Calculated properties

At the r2SCAN level, Tl2ReI6 (space group No. 225) shows a volume per atom of 39.2 Å³/atom.